Calculated properties

the aqueous cleavage of the Ga-O bond of [Ga(OH)3-OSi(OH)3]⁻ (a cluster model of a silicate of Ga) by HF2⁻, 3 further explicit waters, etchant at 1 mol/L, a path on which the metal first binds the new group by ωB97M-V/C-PCM//B3LYP-D4 (remark: this method missed its lab check; continuum solvation is poor at so high a charge; includes the metal's uptake of water; the metal may hold too few waters; forms with a further bridge, which can be much lower, were left out) => G_rel of the product complex (25 °C, reference: infinitely separated reactants) -1.8 kJ/mol
hydrolysis of the Si–Ge bond in the SiGe cluster model Si(GeH₃)(OH)₂-GeH₃ by H2O in aqueous solution, model with 2 extra explicit waters, reacting associatively in pure water by ωB97M-V/C-PCM//B3LYP-D4 (remark: this method missed its lab check) => G_rel of the product complex (25 °C, reference: infinitely separated reactants) -80.3 kJ/mol
the aqueous cleavage of the Si-O bond of Si(OSiH3)(OH)2-OSiH3 (a cluster model of SiO2) by HF with H3PO4, 3 further explicit waters, etchant at 1 mol/L, its parts already together, associative path by PBE0-D3(BJ)/SMD//B3LYP-D4 (remark: this method missed its lab check) => G_rel of the product complex (25 °C, reference: infinitely separated reactants) 10.5 kJ/mol
H₃PO₄-induced splitting of Ga(OH)₂(H₂O)-AsH₂ (GaAs model cluster) at its Ga–As bond under aqueous conditions, 1 M etchant, 3 more waters treated explicitly, bond from the metal to the incoming group forms first by LC-ωPBE-D3(BJ)/SMD//B3LYP-D4 (remark: this method missed its lab check; includes the metal's uptake of water; the metal may hold too few waters) => G_rel of the product complex (25 °C, reference: infinitely separated reactants) -15.4 kJ/mol
HF₂⁻-mediated In–N bond scission in the InN model cluster In(OH)F(H₂O)-NHIn(OH)₂(H₂O) in water, 1 M etchant, 3 more waters treated explicitly, bond from the metal to the incoming group forms first by LC-ωPBE-D3(BJ)/SMD//B3LYP-D4 (remark: this method missed its lab check; includes the metal's uptake of water; the metal may hold too few waters; forms with a further bridge, which can be much lower, were left out) => G_rel of the product complex (25 °C, reference: infinitely separated reactants) -56.7 kJ/mol
Si-C scission of SiF₃-CH₂NH₂ by OH⁻ in water, modelling a low-k film before or after plasma exposure, with 3 extra explicit water molecules and 1 M etchant, via an associative route by ωB97M-V/SMD//B3LYP-D4 (remark: this method missed its lab check) => G_rel of the product complex (25 °C, reference: infinitely separated reactants) -173.4 kJ/mol
the aqueous cleavage of the Si-Si bond of SiF2-Si on an edge of a ten-atom cage cut from silicon and capped with H, as on a (100) face (a cluster model of silicon) by F⁻ with NH4⁺, 3 further explicit waters, etchant at 1 mol/L, its parts already together, associative path by r²SCAN-D4/SMD//B3LYP-D4 (remark: this method missed its lab check) => G_rel of the product complex (25 °C, reference: infinitely separated reactants) -99.1 kJ/mol
OH⁻ cleavage of the Si–H bond of SiH(NH₂)₂–H in water, a hydrogen-rich nitride or polysilazane cluster model, with 3 extra explicit water molecules and 1 M etchant, via an associative route by ωB97M-V/C-PCM//B3LYP-D4 (remark: this method missed its lab check) => G_rel of the product complex (25 °C, reference: infinitely separated reactants) -70.7 kJ/mol
the aqueous cleavage of the Si-O bond of SiF3-OSiH3 (a cluster model of SiO2) by water (helped by H2PO4⁻), 3 further explicit waters, etchant at 1 mol/L, associative path by LC-ωPBE-D3(BJ)/SMD//B3LYP-D4 (remark: this method missed its lab check) => G_rel of the product complex (25 °C, reference: infinitely separated reactants) -6.9 kJ/mol
the aqueous cleavage of the Si-N bond of Si(NH2)3-NH2 (a cluster model of silicon nitride) by F⁻, 1 further explicit water, etchant at 1 mol/L, associative path by ωB97M-V/SMD//B3LYP-D4 (remark: this method missed its lab check; with so few waters the separated reactants lie too high, so the etchant seems too reactive) => G_rel of the product complex (25 °C, reference: infinitely separated reactants) -19.8 kJ/mol
the aqueous cleavage of the Si-H bond of Si(SiH3)(OH)2-H (a cluster model of silicon) by NH2O⁻, 3 further explicit waters, etchant at 1 mol/L, associative path by PBE0-D3(BJ)/SMD//B3LYP-D4 (remark: this method missed its lab check) => G_rel of the product complex (25 °C, reference: infinitely separated reactants) -88.6 kJ/mol
two-HF pathway for Si–N cleavage of the silicon nitride model cluster Si(NHSiH₃)(NH₂)₂-NHSiH₃ in water, microsolvated by 3 additional H2O, c(preassociated etchant) = 1 mol/L, associative path by r²SCAN-D4/SMD//B3LYP-D4 (remark: this method missed its lab check) => G_rel of the product complex (25 °C, reference: infinitely separated reactants) -129.5 kJ/mol
aqueous-phase Si–O bond scission in the SiO₂ cluster model Si(OSiH₃)F₂-OSiH₃ by HF in the presence of acetic acid, microsolvated by 3 additional H2O, c(preassociated etchant) = 1 mol/L, associative path by LC-ωPBE-D3(BJ)/SMD//B3LYP-D4 (remark: this method missed its lab check) => G_rel of the product complex (25 °C, reference: infinitely separated reactants) 26.4 kJ/mol
the aqueous cleavage of the Ga-O bond of Ga(OH)2(H2O)-OZn(OH)(H2O)2 (a cluster model of an oxide of In, Ga, Zn or Sn, such as IGZO or ITO) by HF with H3O⁺, 3 further explicit waters, etchant at 1 mol/L, its parts already together, a path on which the metal first binds the new group by LC-ωPBE-D3(BJ)/SMD//B3LYP-D4 (remark: this method missed its lab check; a structure keeps a stray imaginary mode; includes the metal's uptake of water; the metal may hold too few waters; forms with a further bridge, which can be much lower, were left out) => G_rel of the product complex (25 °C, reference: infinitely separated reactants) -83.4 kJ/mol
NH₂O⁻ attack in aqueous solution that breaks the Si–Si bond of SiF₂-Si on a (100)-type edge of a ten-atom silicon cage passivated with hydrogen, with 3 extra explicit water molecules and 1 M etchant, via an associative route by PBE0-D3(BJ)/SMD//B3LYP-D4 (remark: this method missed its lab check) => G_rel of the product complex (25 °C, reference: infinitely separated reactants) -113.3 kJ/mol
the aqueous cleavage of the Si-O bond of SiF3-OSi(OH)3 (a cluster model of SiO2) by water, no further explicit waters, etchant at 1 mol/L, associative path by DLPNO-CCSD(T)/CBS//B3LYP-D4 plus ωB97M-V/SMD solvation (remark: this method missed its lab check) => G_rel of the product complex (25 °C, reference: infinitely separated reactants) 24.6 kJ/mol
Sn–O bond cleavage by HCl in the tin silicate cluster model SnF₃-OSi(OH)₃ in aqueous solution, reactants plus 3 explicit H2O, preformed etchant complex conc. 1 M, incoming group attaches to the metal first by LC-ωPBE-D3(BJ)/SMD//B3LYP-D4 (remark: this method missed its lab check; includes the metal's uptake of water; the metal may hold too few waters; forms with a further bridge, which can be much lower, were left out) => G_rel of the product complex (25 °C, reference: infinitely separated reactants) -130.0 kJ/mol
H₃PO₄-aided aqueous hydrolysis of Si-O in Si(CH₂NH₂)(OH)₂-OSiH₃, a cluster model of a low-κ film or a silane monolayer, with 3 extra explicit water molecules and 1 M etchant, via an associative route by ωB97M-V/C-PCM//B3LYP-D4 (remark: this method missed its lab check) => G_rel of the product complex (25 °C, reference: infinitely separated reactants) -1.4 kJ/mol
Si–O bond-breaking reaction between HF and Si(OH)F₂-OH with participation of H₃O⁺ under aqueous conditions, microsolvated by 3 additional H2O, c(preassociated etchant) = 1 mol/L, associative path by ωB97M-V/C-PCM//B3LYP-D4 (remark: this method missed its lab check) => G_rel of the product complex (25 °C, reference: infinitely separated reactants) 10.8 kJ/mol
HF₂⁻-mediated Sn–O bond scission in the SnO₂ model cluster Sn(OH)F₂-OSn(OH)₃ in water, 1 M etchant, 3 more waters treated explicitly, bond from the metal to the incoming group forms first by ωB97M-V/SMD//B3LYP-D4 (remark: this method missed its lab check; includes the metal's uptake of water; the metal may hold too few waters; forms with a further bridge, which can be much lower, were left out) => G_rel of the product complex (25 °C, reference: infinitely separated reactants) -183.4 kJ/mol
aqueous-phase Si–O bond-breaking reaction between H₃PO₄ and Si(OH)₃-OH, with 2 extra explicit water molecules and 1 M etchant, via an associative route by DLPNO-CCSD(T)/CBS//B3LYP-D4 plus ωB97M-V/SMD solvation (remark: this method missed its lab check) => G_rel of the product complex (25 °C, reference: infinitely separated reactants) 11.0 kJ/mol
aqueous etch step in which the Si-O bond of the Zr-silicate cluster SiF₃-OZr(OH)₃ is acid-hydrolyzed with H₃O⁺, with 3 extra explicit water molecules and 1 M etchant, via an associative route by LC-ωPBE-D3(BJ)/SMD//B3LYP-D4 (remark: this method missed its lab check; includes the metal's uptake of water; the metal may hold too few waters; forms with a further bridge, which can be much lower, were left out) => G_rel of the product complex (25 °C, reference: infinitely separated reactants) -34.1 kJ/mol
the aqueous cleavage of the Al-O bond of Al(OH)2(H2O)-OSi(OH)3 (a cluster model of a silicate of Al) by oxalic acid, 3 further explicit waters, etchant at 1 mol/L, a path on which the metal first binds the new group by ωB97M-V/SMD//B3LYP-D4 (remark: this method missed its lab check; includes the metal's uptake of water; the metal may hold too few waters; forms with a further bridge, which can be much lower, were left out) => G_rel of the product complex (25 °C, reference: infinitely separated reactants) -66.3 kJ/mol
aqueous-phase Ge–O bond scission in the cluster model Ge(GeH₃)(OH)₂–OGeH₃ of native GeOx, etchant HF, with 3 extra explicit water molecules and 1 M etchant, via an associative route by ωB97M-V/C-PCM//B3LYP-D4 (remark: this method missed its lab check) => G_rel of the product complex (25 °C, reference: infinitely separated reactants) 9.8 kJ/mol
the aqueous cleavage of the Si-O bond of Si(C(CH3)3)(OH)2-OSiH3 (a cluster model of a low-k film or a silane's monolayer) by HF with H3O⁺, 3 further explicit waters, etchant at 1 mol/L, its parts already together, associative path by ωB97M-V/SMD//B3LYP-D4 (remark: this method missed its lab check) => G_rel of the product complex (25 °C, reference: infinitely separated reactants) 8.2 kJ/mol
OH⁻-mediated Si–Ge bond scission in the SiGe model cluster SiH₂(GeH₃)-GeH₃ in water, A-type (associative) path, +1 explicit H2O, 1 M etchant by ωB97M-V/SMD//B3LYP-D4 (remark: this method missed its lab check; with so few waters the separated reactants lie too high, so the etchant seems too reactive) => G_rel of the product complex (25 °C, reference: infinitely separated reactants) -70.1 kJ/mol
HF₂⁻-mediated Hf–O bond scission in the HfO₂ model cluster Hf(OH)₃-OHf(OH)₃ in water, 1 M etchant, 6 more waters treated explicitly, bond from the metal to the incoming group forms first by LC-ωPBE-D3(BJ)/SMD//B3LYP-D4 (remark: this method missed its lab check; includes the metal's uptake of water; the metal may hold too few waters; forms with a further bridge, which can be much lower, were left out) => G_rel of the product complex (25 °C, reference: infinitely separated reactants) -177.4 kJ/mol
breaking of the Si-P bond of SiF₃-PH₂ by H2O in water, with SiF₃-PH₂ as a cluster model of P-doped silicon, model with 3 extra explicit waters, reacting associatively in pure water by PBE0-D3(BJ)/SMD//B3LYP-D4 (remark: this method missed its lab check) => G_rel of the product complex (25 °C, reference: infinitely separated reactants) -48.5 kJ/mol
aqueous cleavage of the Si-Si bond of SiH(OH)-SiH2 in the ring SiH(OH)(SiH2)5 (a cluster model of amorphous silicon) by HF, with 3 extra explicit water molecules and 1 M etchant, via an associative route by PBE0-D3(BJ)/SMD//B3LYP-D4 (remark: this method missed its lab check) => G_rel of the product complex (25 °C, reference: infinitely separated reactants) -64.2 kJ/mol
breaking of the silicon-silicon bond in Si(SiH₃)(OH)₂-SiH₃ (a molecular model of silicon) by the OH⁻ ion in water, with 2 extra explicit water molecules and 1 M etchant, via an associative route by ωB97M-V/SMD//B3LYP-D4 (remark: this method missed its lab check) => G_rel of the product complex (25 °C, reference: infinitely separated reactants) -137.1 kJ/mol
aqueous Ga–P oxidation reaction between H₂O₂ and the Ga(OH)₂(H₂O)–PH₂ molecular cluster model of GaP, 1 extra explicit H2O, 1 M etchant, multistep oxidation by PBE0-D3(BJ)/SMD//B3LYP-D4 (remark: this method missed its lab check; includes the metal's uptake of water; the metal may hold too few waters) => G_rel of the product complex (25 °C, reference: infinitely separated reactants) -337.8 kJ/mol
aqueous HF₂⁻ cleaving the Si-Si bond of SiH(OH)-SiH₂ in the ring SiH(OH)(SiH₂)₅ (amorphous Si, cluster model), with 3 extra explicit water molecules and 1 M etchant, via an associative route by ωB97M-V/C-PCM//B3LYP-D4 (remark: this method missed its lab check) => G_rel of the product complex (25 °C, reference: infinitely separated reactants) -96.7 kJ/mol